Calculated properties

HISS predicts that a vacant O site near the interface of the Hf₀.₅Zr₀.₅O₂/SiO₂ stack on the (001) face of Si (0.1 Å into the amorphous SiO2 from interface 2, the first interface of SiO2 with Hf0.5Zr0.5O2) (remark: one site in one model; shallow levels aren't counted) has a thermodynamically stable charge state with the Fermi level at the Si valence band maximum of 2 e and a thermodynamically stable charge state for E_F at the Si CBM of 0.00 e.
B2GP-PLYP-D3(BJ)//ωB97X-D3(BJ) gives the gas-phase dissociation Hf(CF3)(NMe2)3 → Hf(NMe2)3 + CF3 (remark: not checked against measurements) a BDE(0 K) of 3.78 eV.